## ZnCo (10-10) surface (P6/mmm), 7.1 Å film
PET-OMat-S (machine-learned potential) results
surface energy: 1.26 J/m^2

## Cu₃Ni₂ (001) surface (C2/m), 12.0 Å film
PBE results
surface energy: 2.28 J/m^2

## CdSnAs2 (R-3m), (11-20) surface, 8.0 Å film
LDA results
remark: doubtful: it includes the strain energy of another functional's geometry
surface energy: 0.67 J/m^2

## SrLiSbS₃ (001) surface (P2₁/c), 12.1 Å film
PET-OMat-S (machine-learned potential) results
surface energy: 0.29 J/m^2

## Co3Ag (Pmmn), (100) surface, 8.2 Å film
LDA (VWN) results
remark: doubtful: it includes the strain energy of another functional's geometry
surface energy: 2.15 J/m^2

## In4GaP3As2 (R3m), (11-20) surface, 8.3 Å film
PBE+D3 results
remark: doubtful: it includes the strain energy of another functional's geometry
surface energy: 0.64 J/m^2

## PdTe₂ (10-10) surface (P-3m1), 3.5 Å film
MACE-MPA-0 (machine-learned potential) results
surface energy: 0.17 J/m^2

## GaCaGeH (11-20) surface (P3m1), 10.4 Å film
r²SCAN results
surface energy: 0.88 J/m^2

## InAg₂ (11-20) surface (R-3m), 6.3 Å film
MACE-MPA-0 (machine-learned potential) results
surface energy: 0.52 J/m^2

## wurtzite GaAs (P63mc), (10-10) surface, 10.4 Å film
PET-OMAD-S (machine-learned potential) results
surface energy: 0.57 J/m^2
expt.: GaAs (zinc-blende, F-43m): surface energy 0.86 J/m² ((110) face)

## AgAu₂ (0001) surface (P-3m1), 21.1 Å film
PBEsol+D3(BJ) results
surface energy: 1.64 J/m^2

## VNbN₂ (11-20) surface (P3m1), 4.6 Å film
PBE results
remark: doubtful: it includes the strain energy of another functional's geometry
surface energy: 1.39 J/m^2

## Cu₂AgPt (110) surface (Pmm2), 4.4 Å film
PET-OMAD-S (machine-learned potential) results
surface energy: 1.42 J/m^2

## Al₂AsSb (11-20) surface (P3m1), 6.3 Å film
PBE results
surface energy: 0.53 J/m^2

## Mo₆W (001) surface (C2/m), 10.4 Å film
r²SCAN results
remark: doubtful: it includes the strain energy of another functional's geometry
surface energy: 3.31 J/m^2

## ZrHfCN (110) surface (P4/mmm), 6.9 Å film
PBEsol results
remark: doubtful: it includes the strain energy of another functional's geometry
surface energy: 1.75 J/m^2

## Pd₂BC₂ (110) surface (I4/mmm), 6.1 Å film
PBE results
surface energy: 0.85 J/m^2

## rock-salt CdTe (Fm-3m), (110) surface, 6.4 Å film
PBE results
surface energy: 0.38 J/m^2

## Fe (001) surface (Fm-3m), 10.3 Å film
PET-OMat-S (machine-learned potential) results
surface energy: 2.59 J/m^2
expt.: Fe (bcc, Im-3m): mean surface energy 2.1 J/m²

## NiPdCo₂ (110) surface (Pmmm), 6.2 Å film
r²SCAN results
remark: doubtful: it includes the strain energy of another functional's geometry
surface energy: 1.79 J/m^2

## SnGeTe₂ (11-20) surface (R3m), 6.4 Å film
SevenNet-l3i5 (machine-learned potential) results
surface energy: 0.32 J/m^2

## SnCuAg₂ (100) surface (Pmn2₁), 7.1 Å film
r²SCAN results
remark: doubtful: it includes the strain energy of another functional's geometry
surface energy: 0.78 J/m^2

## Nb (111) surface, 4.8 Å film
PBEsol results
surface energy: 2.66 J/m^2
expt.: Nb (Im-3m): mean surface energy 2.1 J/m² (high temperature, printed temperature unit doubtful)

## TiZrSr₂O₆ (100) surface (I4/m), 8.5 Å film
MACE-MPA-0+D3(BJ) (machine-learned potential) results
surface energy: 1.31 J/m^2